DFT results

With PBEsol, from the optical spectrum, we obtain for tetragonal LiSrO (space group P4/nmm) (wavelength: 633, thickness: 10) a plasma energy of the free electrons of 2.75 eV.

Calculations on hexagonal C14H3F4 (space group P-6) with r2SCAN, from the optical spectrum yield a plasma energy of the free electrons of 3.27 eV.